Computed values

crystal  symmetry  system  method  result
monoclinic BiSbTe3  P2/m  Ag_{Bi}, alloy with ordered site occupancies  r2SCAN+rVV10  Bader charge of the Ag atom in charge state -2 0.13 e
rhombohedral Pb2ZrTiO6  R3m  Ag_{Ti}  r2SCAN  Bader charge of the Ag atom in charge state 0 1.45 e; Bader charge of the Ag atom in charge state -2 1.04 e; Bader charge of the Ag atom in charge state -3 0.61 e